Simulation summary

1. hexagonal La$_2$O$_3$, N$_{O}$-Si$_{La}$, most favourable atomic arrangement for each defect charge: HSE (remark: not checked against measurements) change in defect formation energy at -1.5% volumetric strain under hydrostatic deformation, charge state -2, Fermi level at the VBM 76 meV, change in defect formation energy at +1.5% volumetric strain under hydrostatic deformation, charge state -2, Fermi level at the VBM -97 meV, strain-induced shift in formation energy under -2% in-plane biaxial strain on (001), q = -2, E$_F$ = E$_{VBM}$ -54 meV, strain-induced shift in formation energy under +2% in-plane biaxial strain on (001), q = -2, E$_F$ = E$_{VBM}$ -350 meV, formation enthalpy change of the defect in charge state -2 with uniaxial loading along [100] to -1% strain, preferred orientation, Fermi energy at the valence-band edge -83 meV, formation enthalpy change of the defect in charge state -2 with uniaxial loading along [100] to +1% strain, preferred orientation, Fermi energy at the valence-band edge -64 meV
2. bare Ni(111) surface, ordered monolayer of the phosphonic acid C11H25O4P (R-PO(OH)2 → RPO3H* + ½ H2, R = 11-hydroxyundecyl), 3.21 molecules/nm², 1 per cell: rev-vdW-DF2 (remark: this kind of calculation missed its lab check) adlayer thickness from the outermost atom of the uncoated surface to that of the adsorbates, disregarding hydrogen 11.2 angstrom
3. one Mg atom filling a single Si vacancy 0.4 Å beneath the Sc-terminated (010) facet of ScSi, unit-cell axes c < a < b: rev-vdW-DF2 (remark: this method missed its lab check on pure metals) E$_{sub}$ (Mg replacing Si, solid Mg and Si as references) 1.78 eV, ΔE$_{seg}$ (this site minus the equivalent site at 5.4 Å depth) -0.64 eV
4. Si(100)-(2×1), with one OH and one H on each dimer, and every OH on the same side of the row, N atom (bonded to 2 C and Al; accepting an H bond from O) of intact adsorbed Al(NMe2)3, coverage 0.85 per nm²: r2SCAN on r2SCAN+rVV10 geometries (remark: the surface is metastable, as it has a lower form; at best metastable, as a reacted form is lower) net Bader charge of the nitrogen atom in the ground state -1.43 e, QTAIM charge of N in the presence of the core hole, including the hole's charge -1.28 e, Bader electron gain ΔN of the adsorbate in response to core ionization (overestimates the transferred charge) 0.15
5. zinc-blende Si$_{0.5}$Ge$_{0.5}$, Co$_{Si}$, an ordered alloy, charge -1, spin 1, about Cs symmetry, nucleus: Co with 4 Ge at 2.36 to 2.41 Å, part of the defect and with the most spin: PBEsol on HSE06 geometries (remark: transition-metal guests' couplings missed their lab check; the orbital term is left out, and may be large) isotropic hyperfine coupling constant of ⁵⁹Co -34.3 MHz, axial hyperfine interaction constant b for Co-59 (A∥ = a + 2b) -32.1 MHz
6. (110) surface of molybdenum with a 2×1 superstructure of oxygen in threefold hollows at half-monolayer coverage, Cl atom (bonded to W, and to 2 Mo of the surface) of intact adsorbed WCl5, θ = 0.89 nm⁻²: r2SCAN+rVV10 (remark: partly dissociated, with a bond stretched by over 18%; at best metastable, as a reacted form is lower) Cl–W bond length 2.72 angstrom, d$_{min}$(Cl_ads–Mo_surf) 2.51 angstrom, d$_{max}$(Cl–Mo) to the surface 2.80 angstrom, height h above the top non-H atom of the adsorbate-free slab 1.2 angstrom
7. amorphous Ga-Zn oxide (Ga:Zn = 1:2), O atom (bonded to 4 Zn; 3.02 Å from the defect) at an O vacancy (charge +2; the missing O was bonded to 1 Ga and 2 Zn; nearest metals Ga at 1.9 Å, Zn at 2.6 Å, Zn at 3.0 Å, Ga at 3.0 Å and Zn at 3.6 Å): LAK on r2SCAN geometries (remark: such values missed their lab check; a learned potential made the glass) C_Q(¹⁷O) -1.22 MHz
8. α-cristobalite SiO2(101) with 4.9 single silanols per nm², Se atom (in C3H9ClSbSeSi; bonded to Si and Sb; accepting an H bond from O) of the adsorbed product of the step O-SbCl2* + Se(SiMe3)2 → O-SbCl(Se(SiMe3))* + SiMe3Cl (earlier: SbCl3 binds at O-H and loses Cl as HCl), coverage 0.61 per nm²: PBEsol ΔSCF on r2SCAN+rVV10 geometries (remark: its lab check passed, but had no case like this; its calibration, in a metal, may not carry over; the product may have lower forms; less sure, as electrons probably drifted into a level that the hole pulls down) Se 3d5/2 core-level binding energy (CLBE, from the surface's pre-adsorption vacuum level, aligned to one measured peak) 59.72 eV